Computed values

| formula | space group | method | reflectivity (450 nm) [%] | reflectivity (550 nm) [%] | reflectivity (633 nm) [%] | reflectivity (650 nm) [%] |
|---|---|---|---|---|---|---|
| TiPt12Ga3 | P4/mmm | r2SCAN | 64 | 64 | 60 | 60 |